crystal; symmetry; theory; result
BiAlO3; R3m; r²SCAN; "refractive indices for light polarised (across c) 2.328; refractive indices for light polarised (along c) 2.253"
Zn2NF; I-42d; r²SCAN; "refractive indices for light polarised (across c) 2.146; refractive indices for light polarised (along c) 2.131"
Ba(BF4)F; Pmn21; r²SCAN; "refractive indices for light polarised (along a) 1.468; refractive indices for light polarised (along b) 1.454; refractive indices for light polarised (along c) 1.470"
ZnBeS2 (zinc beryllium sulfide); Pna21, No. 33; r²SCAN; "refractive indices for light polarised (along a) 2.267; refractive indices for light polarised (along b) 2.286; refractive indices for light polarised (along c) 2.301"